When a neutral zinc self-interstitial (Zn_{i}) in SrAu10Zn2 (No. 2) (calculated in a cell of 26 atoms) is calculated with DFT-r2SCAN, the maximum displacement of a host atom from its unrelaxed position is 1.052 Å. When a neutral Zn-on-W antisite in HfWZn4 (F-43m) (24-atom cell, from the pure elements) is calculated with DFT-r2SCAN, the formation energy E_f is -0.44 eV. When Ru12AlGa2 (No. 87) is calculated with DFT-r2SCAN, the D(E) averaged from about 0.4 eV below to about 0.4 eV above EF is 1.137 states/eV per atom and the ΔE_mix vs. I4/m Ru4Ga and I4/m Ru4Al is -1.381 meV per atom. We ran DFT-PBEsol on the (010) surface of TlFeBr3 (Pnma) (5.7 Å film) and found that its electron affinity χ is 4.79 eV.